1. Nb3Al5 (space group Pmmm), +1.5% biaxial strain in the (001) plane: PBE density of states within about 0.2 eV of the Fermi energy 0.540 states/eV per atom
2. fcc Pb: LDA+SOC density of states within about 0.2 eV of the Fermi energy 0.514 states/eV per atom, mean Fermi velocity ⟨v<sub>F</sub>⟩ 13.32 10⁵ m/s
3. Ta<sub>2</sub>ZnSn (space group Pmmm): RPBE density of states within about 0.2 eV of the Fermi energy 0.519 states/eV per atom
4. SrScB4C4 (space group P4/m), -3% uniaxial strain along [110]: r2SCAN density of states within about 0.2 eV of the Fermi energy 0.093 states/eV per atom
5. YGe3 (space group Cmcm): r2SCAN density of states within about 0.2 eV of the Fermi energy 0.292 states/eV per atom
6. PtPdNi<sub>2</sub>Si<sub>4</sub> (space group Pm): PBEsol density of states within about 0.2 eV of the Fermi energy 0.299 states/eV per atom
7. LaIrP (space group I41md), -1.5% biaxial strain in the (110) plane: r2SCAN density of states within about 0.2 eV of the Fermi energy 0.616 states/eV per atom, E(ε) − E(0) 6.613 meV per atom, average in-plane stress (tensile positive) -3.395 GPa
8. GeSi<sub>6</sub>C (space group Pm): PW91 density of states within about 0.2 eV of the Fermi energy 0.087 states/eV per atom